Formula  Symmetry  Theory  Density of states within about 0.4 eV of the Fermi level [states/eV per atom]
trigonal MgRh2ZnGa2  P-3m1, no. 164  GGA-PBEsol  0.400